Computed values

We ran r²SCAN+rVV10 on Ge1 Te2 (I-42d) and found that its VBM-referenced center of mass of the occupied Te 5p partial DOS is -2.44 eV.
We ran r2SCAN on tetragonal SrMoO4 and found that its mean Sr Bader volume is 16.4 Å^3, its mean Mo Bader volume is 10.1 Å^3 and its mean O Bader volume is 15.3 Å^3.